Formula	Space group	Case	Theory	Result
LiBiSi2O6	C2/c	(11-1) surface	DFT-r2SCAN	γ_surf 0.71 J m-2
YIr2B2C	I4/mmm	-	DFT-r2SCAN	total magnetic moment per atom 0.00 Bohr magnetons per atom